First-principles data

| Crystal | Space group | Case | Method | Remark | Result |
|---|---|---|---|---|---|
| reaction SiI2* → SiI* + I* on Si-terminated ZrSi2(021) (axes c < a < b) | - | - | rev-vdW-DF2 | - | breaking Si-I bond distance at the TS 3.36 Å; TS imaginary mode frequency with a frozen slab (absolute value) 27 cm-1; net Bader charge on the adsorbate in the activated complex -0.79 e; E_ZPE(TS) − E_ZPE(IS) -0.01 eV |
| the gas-phase dissociative electron attachment e⁻ + CH2CHO → CH2=C=O + H⁻ | - | parent molecule: vinoxy radical | B2GP-PLYP-D3(BJ)//ωB97X-D3(BJ) | not checked against measurements | thermochemical threshold at 0 K 0.91 eV |
| OH-terminated amorphous Al₂O₃ (7.2 OH nm⁻²) | - | reaction O-[C3H9Si]* + MoOCl4 → O-MoOCl3* + [C3H9Si]Cl at a full inhibitor layer of (dimethylamino)trimethylsilane (bound by SiMe3(NMe2) + H* → SiC3H9* + C2H7N; 2.7 per nm²), less one molecule per cell,, 1.11 nm² periodic slab, gas held at 10 Pa | transition-state theory on r2SCAN+rVV10 | not checked against measurements; one patch of a glass that a learned potential made; the slab has a lower form; with estimated vibrations | log10 of the forward prefactor in s⁻¹ at 400 °C, with the adsorbed state as the initial state 12.2; log10 of the surface reaction rate constant relative to the adsorbed state, k in s⁻¹, T = 400 °C 4.8 |
| wurtzite gallium mononitride | - | Y incorporated on the Ga sublattice (Y_Ga), lowest formation energy configuration for each q | HSE06 | not checked against measurements | change in defect formation energy at -1.5% volumetric strain under hydrostatic deformation, charge state 0 212 meV; change in defect formation energy at +1.5% volumetric strain under hydrostatic deformation, charge state 0 -206 meV; E_form(ε_biax = -2%) − E_form(ε_biax = 0), (001) plane, q = 0 491 meV; E_form(ε_biax = +2%) − E_form(ε_biax = 0), (001) plane, q = 0 -516 meV; formation energy change ΔE_form of the defect in charge state 0 (uniaxial stress ∥ [100], -1% strain) 85 meV; formation energy change ΔE_form of the defect in charge state 0 (uniaxial stress ∥ [100], +1% strain) -90 meV |
| isolated Mg⁰–Ni⁰ atom pair | - | lowest state identified, spin-unrestricted SCF | scalar-relativistic r2SCAN | - | expectation value of the S² operator with the atoms 1 Å apart 0.70; expectation value of the S² operator with the atoms 1.1 Å apart 0.54; expectation value of the S² operator with the atoms 1.2 Å apart 0.36; expectation value of the S² operator with the atoms 1.3 Å apart 0.15; expectation value of the S² operator with the atoms 1.4 Å apart 0.00; expectation value of the S² operator with the atoms 1.5 Å apart 0.00 |
| Si dangling bond (backed by two Ge and one Si) with N in place of the Si near the interface of HfO2/SiO2 on Si0.75Ge0.25(001) strained to Si | - | Si₀.₇₅Ge₀.₂₅ side of interface 4, the lower (001) face of Si₀.₇₅Ge₀.₂₅ against SiO₂, 0.6 Å in | HISS | one site in one model; shallow levels aren't counted | stable charge state for E_F from E_V to E_C in Si₀.₇₅Ge₀.₂₅ 0.00 e |
| H interstitial in amorphous In-Ga-Zn-O (In:Ga:Zn = 4:2:3) | - | 168-atom model no. 6 | HISS + transition-state theory with r2SCAN prefactors | a learned potential made the glass; the activation energy is too high, to judge by measurements; the highest saddle's energy is only estimated | log10 of the defect diffusivity in cm²/s, charge +1, 100 °C -16.4; log10 of the defect diffusivity in cm²/s, charge +1, 200 °C -13.2; log10 of the defect diffusivity in cm²/s, charge +1, 300 °C -11.1; log10 of the defect diffusivity in cm²/s, charge +1, 400 °C -9.7 |
| second transition state in the aqueous cleavage of the Al-O bond of Al(OH)2(H2O)-OSi(OH)3 (a cluster model of a silicate of Al) by acetic acid | - | 3 further explicit waters, etchant at 1 mol/L, a path on which the metal first binds the new group; at this point: H transfer | B3LYP-D4/C-PCM | - | Al–O distance to the leaving group 1.898 Å; imaginary frequency magnitude 588 cm-1 |
| zinc-blende SiGe | - | S incorporated on the Si sublattice (S_Si), ordered phase of the alloy, minimum-energy defect configuration at each q | DD-r2SCAN | not checked against measurements | isotropic elastic dipole in charge state +1 with the Fermi level at the VBM (positive for lattice expansion) 2.4 eV |
| loss of NH₂ from SiCl₃(NH₂) to give SiCl₃ in the gas phase | - | - | PBE0-D3(BJ)//ωB97X-D3(BJ) | not checked against measurements | bond dissociation energy (BDE) at 0 K 4.48 eV |
| reaction ScCp3(g) + 3 Al(C2H5)3(g) → Al3Sc(s) + 3 CpH(g) + 9 C2H4(g) + 3 H2(g) | - | - | ωB97M-V with measured sublimation enthalpies and rev-vdW-DF2's formation energy of the solid | this method missed its lab check | enthalpy of reaction at 298 K 9.07 eV |
| SiO₂(101) surface (α-cristobalite) bearing 4.9 OH/nm² as single silanols | - | reaction O-Hf(C5H5)(NMe2)2* + H2O2 → O-Hf(C5H5)(NMe2)(OOH)* + HNMe2 (co-reactant's ligand exchange; following O-H* + HfCp(NMe2)3 → O-Hf(C5H5)(NMe2)2* + HNMe2; the grafted Hf is bonded to one O of the surface), 1.63 nm² supercell | HSE06-D3(BJ)//r2SCAN+rVV10 | r2SCAN+rVV10 missed its lab check on barriers; a barrierless path may exist | transition-state energy relative to the adsorbed state 0.40 eV; transition state energy with respect to the isolated reactants -0.33 eV; reverse barrier from the adsorbed products 0.77 eV; overall reaction barrier, maximum energy rise from any state to a subsequent state, including product desorption 0.54 eV |
| the gas-phase dissociative electron attachment e⁻ + YI2(OH) → YI2 + OH⁻ | - | - | ωB97M-V//ωB97X-D3(BJ) | not checked against measurements | thermochemical threshold at 0 K 3.97 eV |
| antipolar orthorhombic (Pbca) HfO2 with Zr on 75% of the cation sites, with the dopants filling adjacent cation planes in turn, normal to the polar phase's a axis | - | variable-cell relaxation to zero stress, Zr₂₄Hf₈O₆₄ supercell | HSE06 on r2SCAN+rVV10 geometries | not checked against measurements | highest occupied state relative to that of the ferroelectric Pca2_1 phase (anion alignment) -0.13 eV; anion-aligned conduction band edge, with the polar Pca21 phase's conduction band edge as zero -0.18 eV |
| an O vacancy near the interface of amorphous SiO2 on monolayer MoS2 | - | 2.7 Å into the amorphous SiO2 from interface 1, at a site bonded to 2 Si | r2SCAN+rVV10 | one site in one model; shallow levels aren't counted | energetically favoured defect charge q throughout the energy gap of single-layer MoS₂ 0.00 e |
| diamond cubic Si | Fd-3m | Cu on Si's site, charge +1, spin 1, about C3v symmetry, nucleus: Si with 4 Si at 2.35 to 2.38 Å, 5.87 Å from the atom with the most spin, mean of 3 alike | r2SCAN on HSE06 geometries | the ground state is unsure; the isotropic part lacks core polarization | isotropic hyperfine interaction with the ²⁹Si nucleus -5.97 MHz; anisotropic ²⁹Si hyperfine constant b (A∥ = a + 2b) -1.70 MHz |